{"formula": "HT-TiPtGe", "sg": "Pnma", "xc": "DFT-PBEsol", "density of states within about 0.4 eV of the Fermi level [states/eV per atom]": 0.460}
{"formula": "Ba₂ScZrO₆", "sg": "No. 225", "xc": "DFT-HSE06", "density of states within about 0.4 eV of the Fermi level [states/eV per atom]": 0.531}
{"formula": "Zr₂AlN", "sg": "No. 166", "xc": "HISS", "density of states within about 0.4 eV of the Fermi level [states/eV per atom]": 0.315}
{"formula": "In6GaSb7", "sg": "C2/m", "case": "Hg substituting for In (site 1 of 3), 1 in 18", "xc": "r²SCAN+D4", "density of states within about 0.4 eV of the Fermi level [states/eV per atom]": 0.540}
{"formula": "Ba₂IrO₄", "sg": "No. 139", "case": "S_O defect (next to 1 Ir), site fraction 1/20", "xc": "DFT-HSE06", "density of states within about 0.4 eV of the Fermi level [states/eV per atom]": 0.278}
{"formula": "Ba₂Sr₃InGa₅", "sg": "No. 187", "case": "neutral V_Ba defect, simulation box of 33 atoms", "xc": "DFT-PBEsol", "density of states within about 0.4 eV of the Fermi level [states/eV per atom]": 0.649}
{"formula": "MnFeSi₂", "sg": "No. 123", "case": "neutral Mn_Si defect, simulation box of 32 atoms", "xc": "DFT-PBEsol", "density of states within about 0.4 eV of the Fermi level [states/eV per atom]": 0.735, "spin polarisation near the Fermi level [%]": 8.06, "net spin moment of the cell [μB]": 1.469, "largest spin moment on one atom [μB]": 2.211}
{"formula": "Ti₄Cr₂C₃N₃", "sg": "No. 156", "xc": "DFT-r2SCAN", "density of states within about 0.4 eV of the Fermi level [states/eV per atom]": 0.231, "spin polarisation near the Fermi level [%]": -10.93, "largest spin moment on one atom [μB]": 2.457}